crystal	space group	functional	remark	net magnetic moment μ [μB/atom]
Na4 O5 Pt1	I4/m	r2SCAN	the magnetic order is undecided	0.00
FeAlCrO4	Imma	r2SCAN	-	0.14
Li3LaN2	Ia-3	r2SCAN	-	0.00
Cs1 O8 Ti5	Pm	r2SCAN	the magnetic order is undecided	0.07